First-principles data

## LiMnRuCl6 in P312
r2SCAN+U+rVV10 results
density: 3.31 g/cm³
energy above competing phases: 30 meV/atom

## CsAlTiO4 in Imm2
DFT (r2SCAN) results
density: 3.50 g/cm³
energy above competing phases: 13 meV/atom
cohesive energy: 5.96 eV/atom